rhombohedral YSc₂In₂N₅ (space group R3̄m) by PET-OMAD-S (machine-learned potential) → bulk modulus 178 GPa
InGa4P2As3 (space group R3m) by SevenNet-0+D3(BJ) (machine-learned potential) → bulk modulus 67 GPa